{"formula": "CuAu-type InMg", "case": "+1% biaxial strain in the (110) plane", "xc": "PBE", "remark": "without LO-TO splitting", "highest zone-center phonon [cm-1]": 182}
{"formula": "ordered W0.75Mo0.25O3", "sg": "P4, #75", "case": "+1.5% biaxial strain in the (001) plane", "xc": "MACE-MPA-0 (machine-learned potential)", "remark": "without LO-TO splitting", "highest zone-center phonon [cm-1]": 1010}